[DFT-r2SCAN] intermetallic Th7Ir3 (#186): first-neighbor distance r(Th–Ir) = 2.88 Å
[DFT-r2SCAN] lanthanum ruthenium gold carbide (La2RuAuC) (#123): first-neighbor distance r(Ru–C) = 1.94 Å, first-neighbor distance r(La–C) = 2.67 Å, first-neighbor distance r(La–Au) = 3.30 Å
[r2SCAN+rVV10] lanthanum bismuth arsenide (La4Bi3As) (#65): first-neighbor distance r(La–As) = 3.17 Å, first-neighbor distance r(La–Bi) = 3.26 Å
[DFT-r2SCAN] intermetallic DyGa3 (#221): first-neighbor distance r(Dy–Ga) = 2.99 Å
[DFT-r2SCAN] strontium calcium bismuth oxide (Sr2CaBiO6) (#14): first-neighbor distance r(Bi–O) = 2.09 Å, first-neighbor distance r(Ca–O) = 2.29 Å, first-neighbor distance r(Sr–O) = 2.51 Å
[DFT-r2SCAN] hafnium nickel aluminum carbide (Hf3NiAl2C) (#227): first-neighbor distance r(Hf–C) = 2.27 Å, first-neighbor distance r(Ni–Al) = 2.56 Å
[r2SCAN+rVV10] barium europium magnesium antimonide (BaEuMgSb2) (#36): first-neighbor distance r(Mg–Sb) = 2.85 Å, first-neighbor distance r(Eu–Sb) = 3.23 Å, first-neighbor distance r(Ba–Sb) = 3.52 Å
[DFT-r2SCAN] intermetallic FePt6Au (#123): first-neighbor distance r(Fe–Pt) = 2.71 Å, smallest platinum–platinum separation d_min = 2.71 Å, first-neighbor distance r(Pt–Au) = 2.78 Å
[DFT-r2SCAN] hafnium aluminum boride (Hf2AlB2) (#65): smallest boron–boron separation d_min = 1.82 Å, first-neighbor distance r(Hf–B) = 2.48 Å, first-neighbor distance r(Al–B) = 2.49 Å
[DFT-r2SCAN] intermetallic YHfCo4 (#216): smallest cobalt–cobalt separation d_min = 2.47 Å, first-neighbor distance r(Hf–Co) = 2.91 Å, first-neighbor distance r(Y–Co) = 2.91 Å
[r2SCAN+rVV10] C13H12N2O2 (#9): first-neighbor distance r(H–O) = 1.02 Å, first-neighbor distance r(C–H) = 1.08 Å, first-neighbor distance r(C–O) = 1.22 Å, first-neighbor distance r(C–N) = 1.34 Å, smallest carbon–carbon separation d_min = 1.38 Å
[r2SCAN+rVV10] Ag(HF2)2F2 (#12): first-neighbor distance r(H–F) = 1.14 Å, first-neighbor distance r(Ag–F) = 1.88 Å
[DFT-r2SCAN] uranium plutonium sulfide (UPu4S10) (#87): first-neighbor distance r(U–S) = 2.78 Å, first-neighbor distance r(Pu–S) = 2.80 Å
[DFT-r2SCAN] lanthanum protactinium platinum germanide (LaPaPt2Ge2) (#164): first-neighbor distance r(Pt–Ge) = 2.52 Å, first-neighbor distance r(Pa–Pt) = 3.01 Å, first-neighbor distance r(La–Ge) = 3.19 Å
[DFT-r2SCAN] BaRhPt2Ga4 (R-3m): first-neighbor distance r(Pt–Ga) = 2.60 Å, first-neighbor distance r(Rh–Ga) = 2.62 Å, first-neighbor distance r(Ba–Ga) = 3.34 Å
[DFT-r2SCAN] intermetallic RuPd8 (#139): smallest palladium–palladium separation d_min = 2.73 Å, first-neighbor distance r(Ru–Pd) = 2.74 Å